DFT results

Compound; Case; Functional; Remark; Result
α-cristobalite SiO2(101) surface with 2.4 trimethylsiloxy groups/nm² and 2.4 OH/nm²; etch step (*O)Si(CH3)3 + HCl(g) + H2O(g) → (*O)SiCl(CH3)2 + CH4(g) + H2O(g) (HCl replacing CH3, with H2O as the proton's relay), simulation cell with a 1.63 nm² cross-section parallel to the surface; r2SCAN+rVV10; "this method missed its lab check on barriers; a higher saddle may lie on the way"; "intrinsic activation energy (relative to the adsorbed reactant) 2.29 eV; TS energy relative to separated reactants 1.03 eV; transition-state energy relative to the adsorbed products 2.85 eV"
2×1-reconstructed Si(001), otherwise H-terminated; reaction Si2H6(g) → Si2H5* + H* (dissociative adsorption) at the two atoms of one dimer (bare Si and bare Si), cell cross-section 2.36 nm² parallel to the surface; HSE06-D3(BJ)//r2SCAN+rVV10; r2SCAN+rVV10 missed its lab check on barriers; "activation barrier from the adsorbed state 0.16 eV; transition state energy with respect to the isolated reactants -0.49 eV; reverse barrier 2.21 eV; effective energy barrier (largest climb from any state to any later state on the path) 0.16 eV"
Si-H/NH-terminated β-Si3N4(0001) (6.0 and 6.0 nm⁻², respectively); reaction Si-H* + SiMe3(NMe2) → Si-SiMe3* + HNMe2 (SiMe3(NMe2) = (dimethylamino)trimethylsilane), cell footprint 1.50 nm²; rev-vdW-DF2//r2SCAN+rVV10; r2SCAN+rVV10 missed its lab check on barriers; "E_a from the adsorbed state 2.21 eV; TS energy relative to separated reactants 1.68 eV"
H-Ge(110) surface with each top Ge atom singly terminated; etch step (*Ge)(*GeH)2GeH + H2O(g) + NH3(g) → (*Ge)(*GeH)2Ge(OH) + H2(g) + NH3(g) (H2O replacing H, with NH3 as the proton's relay), computational cell spanning 1.36 nm² in the surface plane; HSE06-D3(BJ)//r2SCAN+rVV10; r2SCAN+rVV10 missed its lab check on barriers; "energy barrier from the adsorbed reactants to the transition state 1.60 eV; barrier height relative to the separated reactants 1.03 eV; backward activation energy E_a,b (adsorbed products as reference) 1.26 eV"
hydrogen-passivated Si0.5Ge0.5(100)-2×1 surface with a single H bonded to every dimer atom; etch step (*GeH)(*Si)2SiH + HCl(g) → (*GeH)(*Si)SiHCl + *SiH (HCl breaking the Si-Si back bond), Si site, nearest neighbors before the step: H 1.49 Å, Si 2.35 Å, Si 2.36 Å, Ge 2.46 Å, bond broken: 2.36 Å, cell area: 1.22 nm²; HSE06-D3(BJ)//r2SCAN+rVV10 with a ωB97M-V cluster correction; "r2SCAN+rVV10 missed its lab check on barriers; a lower path may exist; one random arrangement of the alloy"; "energy barrier from the adsorbed reactants to the transition state 1.52 eV; barrier height relative to the separated reactants 1.33 eV; reverse barrier 1.73 eV; overall reaction barrier, taken as the greatest climb from any state to one after it 1.52 eV"
bare molybdenum(110); "reaction Hacac → C5H7O2* + H* (by C-H scission; Hacac = acetylacetone (enol)), cell footprint 1.12 nm²"; RPBE//r2SCAN+rVV10; r2SCAN+rVV10 missed its lab check on barriers; "E_a from the adsorbed state 0.22 eV; TS energy relative to separated reactants -0.39 eV"
hydroxylated monoclinic HfO2(-111) with 2.3×10¹⁴ terminal and 2.3×10¹⁴ bridging OH/cm²; etch step HF(g) → F (on 1 Hf) + H (on 1 O) (HF splitting its H-F bond, starting over Hf and O), simulation cell with a 1.31 nm² cross-section parallel to the surface; r2SCAN+rVV10; "not checked against measurements; no saddle was found"; activation barrier relative to the initial state 0.00 eV